We ran rev-vdW-DF2 on the band of the O-H stretch of OH bonded to Si (2 modes per cell) at the reacting site before the step O-H* + Si(nPr)Cl3 → O-Si(nPr)Cl2* + HCl on amorphous SiO2 surface with 4.1 OH groups per nm² (1.5 nm² cell) (remark: one small patch, and a learned potential made the glass) and found that its mean length of the stretching bonds is 0.970 Å. We ran rev-vdW-DF2 on the band of the Ge-B stretch of BH2 bonded to two Ge (mixed with the skeletal bend at GeH bonded to B, Ge and two Si; the higher in wavenumber of 2 such; one mode per cell) at the reacting site after the step BH3(g) + H* → BH2* + H2(g) (at a surface Ge atom next to Ge) on hydrogen-terminated Si(001) 2×1 surface (2.4 nm² cell) (remark: the product may have lower forms) and found that its mean length of the stretching bonds is 2.000 Å. We ran rev-vdW-DF2 on the band of the antisymmetric C-H stretch of CH3 bonded to Si (2 modes per cell) at the reacting site after the step N-H* + SiMe2(NMe2)2 → N-SiMe(NMe2)2* + CH4 on β-Si3N4(0001) with 6.0 NH2/nm² and 6.0 NH/nm² (1.5 nm² cell) (remark: the product may have lower forms) and found that its mean length of the stretching bonds is 1.103 Å. We ran r²SCAN+rVV10 on the band of the O-H stretch of hydrogen-bonded OH bonded to three Al (5 modes per cell) on α-Al2O3(1-102) (hydroxylated, terminal OH: 4.1 nm⁻², bridging OH: 4.1 nm⁻²) (1.2 nm² cell) and found that its mean length of the stretching bonds is 1.013 Å, its Cartesian force constant between the bond's two atoms (along the bond) is 28.9 eV/Å² and its hydrogen-bond length from H to O is 1.65 Å.